Simulation summary

- elemental silicon, complex of a substitutional In impurity and an interstitial O atom (In<sub>Si</sub>–O<sub>i</sub>), charge 0, spin 1/2, about Cs symmetry, nucleus: Si with 1 O at 1.64 Å and 3 Si at 2.33 to 2.35 Å, 3.18 Å from the atom with the most spin: DD-PBE0 on HSE06 geometries (remark: the isotropic part lacks core polarization) isotropic hyperfine interaction with the ²⁹Si nucleus -16.0 MHz, anisotropic ²⁹Si hyperfine constant b (A∥ = a + 2b) -1.85 MHz